First-principles data

PBEsol predicts that rutile-phase TiO₂ containing 1 Al and 1 Ta in place of Ti atoms per 8 formula units (monodomain (110) epilayer, 0% biaxial strain, most stable arrangement identified, sp. gr. Cm, ideal rutile crystal axes a ≤ b, constant-strain conditions at 0 K) (remark: the same calculation in r2SCAN+rVV10 missed its lab check; for one orientation of the dopants; the cell is polar, so this may be a frozen ferroelectric's response; undoped rutile TiO2 comes out much too soft) has an out-of-plane dielectric constant between fields of ±1 MV/cm of 159, an induced out-of-plane polarisation at a field of 1 MV/cm, in the stiffer sense of 13.15 μC/cm² and a stored energy density at an out-of-plane field of 1 MV/cm in the stiffer direction of 6.57 J/cm³.

r2SCAN+rVV10 predicts that HF adsorbed on hydroxylated monoclinic ZrO2(001), with 7.5 bridging OH per nm² (coverage 0.93 per nm², reacted: split into F (on Zr) and H (on O), 1 F-H bond opened) (remark: not checked against measurements; other products may be lower) has an energy of reactive adsorption from the gas phase, negative for exothermic adsorption of -1.56 eV.

PBEsol ΔSCF on r2SCAN+rVV10 geometries predicts that a C atom (bonded to 2 H and 2 C; one of 2 alike) of intact adsorbed BuOH on bare, unpassivated (100) TiN (surface coverage 0.86 nm⁻²) (remark: not checked against measurements; the hole is probably overscreened in this small cell) has a core-level C 1s binding-energy shift (relative to C bonded to 2 H and 2 C in gaseous BuOH, 1.52 and 1.52 Å from its heavy neighbours, after adding the adsorbate-free surface's work function) of -1.21 eV.

r²SCAN predicts that an interstitial Bi atom in OSG (SiCOH) with two methyl groups per three Si atoms (q = +1, ensemble mean over amorphous models, lowest-energy site in each) (remark: this method missed its lab check; the glass is a bond-switching model) has a d_min(Bi–X), X = any neighbouring atom of 1.79 Å.

PBEsol on HSE06 geometries gives a complex of a Si-on-Al substitution and an Al-site vacancy in α-aluminum oxide in R-3c (charge 0, spin 1, about C1 symmetry, nucleus: Si with 6 O at 1.75 to 1.88 Å, part of the defect, 3.8 Å from the atom with the most spin) a net spin within the atom's Voronoi cell of 0.000 electrons.

RPA@PBEsol//r2SCAN+rVV10 gives atomic N adsorbed on W(110), with half a layer of O in threefold hollows (2×1) (coverage 0.88 per nm²) (remark: not checked against measurements; a bond of the surface opens) an adsorption energy, negative when adsorption is favourable of -5.87 eV.

transition-state theory on ωB97M-V//r2SCAN+rVV10 gives the etch step (*C)3Si(OH) + HF(g) + HF(g) → (*C)3SiF + HF(g) + H2O(g) (HF replacing OH, with a second HF as the proton's relay) on 4H-SiC(0001), with one OH on each top Si atom (0.98 nm² slab cell) (remark: r2SCAN+rVV10 missed its lab check on barriers; on the hexagonally stacked one of this polytype's two terraces) a log10 of the rate coefficient in s⁻¹ for crossing the activation barrier from the adsorbed state, 25 °C of -22.3, a log10 of the rate coefficient in s⁻¹ for crossing the activation barrier from the adsorbed state, 250 °C of -7.9 and a log10 of the rate coefficient in s⁻¹ for crossing the activation barrier from the adsorbed state, 600 °C of -0.3.

B2GP-PLYP-D3(BJ)//ωB97X-D3(BJ) predicts that the gas-phase ion-pair formation e⁻ + TiCl4(NCMe) → TiCl4⁻ + MeCN⁺ + e⁻ (NCMe: acetonitrile) (remark: not checked against measurements) has a thermodynamic threshold energy at 0 K of 9.84 eV.

LAK on r2SCAN geometries predicts that an O atom (bonded to 1 In, 1 Ga and 2 Zn; 2.95 Å from the defect) at an O vacancy holding one H (charge +1; as H on metal; the missing O was bonded to 1 In, 1 Ga and 2 Zn; nearest metals Zn at 1.8 Å, In at 2.2 Å, Zn at 2.3 Å, Zn at 3.0 Å and Ga at 3.1 Å) in a-InGaZnO₄ (cooling rate 3 K/ps) (remark: such values missed their lab check; a learned potential made the glass) has a ¹⁷O quadrupolar coupling constant C_Q of -1.83 MHz.

r²SCAN predicts that an O atom (bonded to 4 In; 2.97 Å from the defect) at an O vacancy holding one H (charge +1; as H on metal; the missing O was bonded to 2 In and 1 Zn; nearest metals Zn at 1.9 Å, In at 1.9 Å, In at 2.1 Å, Zn at 3.4 Å and Zn at 3.5 Å) in amorphous InZnO_x (In/Zn = 1/1) (remark: not checked against measurements; a learned potential made the glass; without the cell's charged background, about 0.2 eV higher per unit of positive charge; with the core hole its sign may differ) has an initial-state O 1s binding energy relative to the average for oxygen in the defect-free film of 0.21 eV and an initial-state ΔBE(O 1s) vs. the same atom without the defect of 0.17 eV.

HSE06-D3(BJ)//r2SCAN+rVV10 gives the reaction O-H* + HfCpCl3 → O-Hf(C5H5)Cl2* + HCl (HfCpCl3 = trichloro(cyclopentadienyl)hafnium) at a full inhibitor layer of acetic acid (bound by AcOH + OH* → C2H3O2* + H2O; 3.4 per nm²) on amorphous SiO2 with 4.1 OH per nm² (1.45 nm² cell) (remark: not checked against measurements; an unconfirmed saddle; one patch of a glass that a learned potential made; the slab has a lower form) an ETS relative to the separated reactants of 0.76 eV, an Ea from the adsorbed state of 1.75 eV and a change in transition-state energy due to the inhibitor (inhibited − uninhibited, most favorable site on each) of 1.27 eV.

ωB97M-V//ωB97X-D3(BJ) predicts that gaseous CH3CHCH (remark: not checked against measurements) has an adiabatic electron affinity (EA_a) of 0.77 eV.

r²SCAN predicts that the asymmetric 38.8° grain boundary (-8 -11 10)/(16 -5 -2) (Σ95) in bcc Mo has an excess volume per unit area of 0.25 Å and a shortest Mo-Mo contact of 2.44 Å.

LAK on r2SCAN geometries gives an O atom (neighbours Ga at 1.92 Å (which has 5 O), Ga at 1.94 Å (6 O), Ga at 1.96 Å (5 O); 3.09 Å from the defect) at an O vacancy holding one H (charge +1; as H on metal; the missing O was bonded to 3 Ga; nearest metals Ga at 1.7 Å, Ga at 1.8 Å, Ga at 2.4 Å, Ga at 3.0 Å and Ga at 3.1 Å) in Ga₂O₃ in the amorphous state (remark: such values missed their lab check; a learned potential made the glass; includes a lasting rearrangement of the glass) a ¹⁷O quadrupolar coupling constant C_Q of -4.20 MHz and an electric field gradient asymmetry parameter of 0.77.

rev-vdW-DF2 gives Ru(PF₂)(PF₃)₂* dissociation into Ru(PF₃)₂* and PF₂* on Ru(0001) (remark: this method puts whole depositions too far uphill) a reaction energy for separately adsorbed reactants and products of 0.26 eV.

HSE06 predicts that a Co interstitial in m-hafnia (charge +3, spin 1, about Ci symmetry, nucleus: Co with 4 O at 1.82 to 1.84 Å and 2 Hf at 2.59 Å, part of the defect and with the most spin) (remark: transition-metal guests' couplings missed their lab check; the orbital term is left out, and may be large) has a ⁵⁹Co principal A value of smallest magnitude of 16.3 MHz, a ⁵⁹Co HFC principal value Aii of intermediate magnitude of 89.7 MHz, a largest-magnitude principal value of the ⁵⁹Co hyperfine tensor of 135 MHz and a cobalt-59 Fermi contact coupling due to core polarisation of -238 MHz.

HSE06 ΔSCF on r2SCAN geometries gives Ga on Al's site next to interstitial H in wurtzite AlN in P63mc (charge +1, atom: N with 1 H at 1.01 Å, 2 Al at 1.89 Å and 1 Ga at 1.95 Å, 1.0 Å from the defect) (remark: such values missed their lab check) a N 1s core-level shift (CLS) referenced to the ideal bulk crystal of 1.60 eV.

B3LYP-D4/C-PCM gives the first transition state in the aqueous cleavage of the Si-O bond of Si(OH)3-OSiH3 (a cluster model of SiO2) by acid hydrolysis with H3O⁺ (2 further explicit waters, etchant at 1 mol/L, associative path; at this point: Si-O forms and H transfer) a d(Si–O) for the bond to the leaving group of 1.754 Å, a magnitude of the imaginary vibrational frequency of 188 1/cm, a Si-O distance (forming bond) of 2.283 Å and an angle θ between the incipient bond and the bond to the leaving group (LG) of 177 degrees.

PBE0-D3(BJ)//ωB97X-D3(BJ) gives the reaction Fe(CO)₂(g) → Fe(CO)(g) + CO(g) (remark: not checked against measurements; a ground state's spin is unsure) a bond dissociation energy at 0 K of 1.44 eV.

B2GP-PLYP-D3(BJ)//ωB97X-D3(BJ) predicts that the reaction TeBr(g) → Te(g) + Br(g) (remark: not checked against measurements) has a bond dissociation energy at 0 K of 2.18 eV.

scalar-relativistic r2SCAN predicts that an isolated pair of neutral N and Cl atoms (lowest electronic state found, spin-unrestricted) has a number of excess majority-spin electrons at a distance of 0.35 Å of 0.00, a number of excess majority-spin electrons at a distance of 0.4 Å of 0.00, a number of excess majority-spin electrons at a distance of 0.45 Å of 0.00, a number of excess majority-spin electrons at a distance of 0.5 Å of 0.00, a number of excess majority-spin electrons at a distance of 0.6 Å of 2 and a number of excess majority-spin electrons at a distance of 0.7 Å of 2.

HSE06 on r2SCAN geometries gives an O atom (neighbours Ga at 1.88 Å (which has 4 O), In at 2.09 Å (5 O), In at 2.18 Å (5 O), In at 2.58 Å (6 O); 2.48 Å from the defect) at an O vacancy (charge +2; the missing O was bonded to 3 In; nearest metals In at 2.3 Å, In at 2.3 Å, In at 2.5 Å, In at 3.1 Å and In at 3.2 Å) in a-In–Ga–Zn–O with cation ratio In:Ga:Zn = 10:1:1 (remark: such values missed their lab check; a learned potential made the glass) a ¹⁷O quadrupolar coupling constant C_Q of 3.46 MHz and an electric field gradient asymmetry parameter of 0.55.

B2GP-PLYP-D3(BJ)//ωB97X-D3(BJ) predicts that the gas-phase DEA reaction SiH₂(NSi₂H₆) + e⁻ → SiH(NSi₂H₆) + H⁻ (remark: not checked against measurements) has a thermodynamic threshold energy at 0 K of 1.80 eV.

HSE06 predicts that an Y substitutional in Ge (germanium) (lowest formation energy configuration for each q) has a relaxation volume in charge state +1 with the Fermi level at the valence band maximum of 14.1 Å^3, a relaxation volume of the defect with charge +1, electron chemical potential at the CBM of 22.2 Å^3, a gradient of formation energy against tensile biaxial strain, (001) plane, charge +1, p-type limit (EF at VBM) of -83 meV/%, a strain sensitivity of the defect formation energy under [110] uniaxial tensile stress, signed minimum over orientations (q = +1, Fermi level at VBM) of -104 meV/% and a formation energy change per unit tensile strain under [110] uniaxial stress, highest value over orientations, q = +1, EF at the valence band maximum of 23 meV/%.